Simulation summary

## NdZn2Si2 [I4/mmm]
r2SCAN results
heat of formation: -0.42 eV atom⁻¹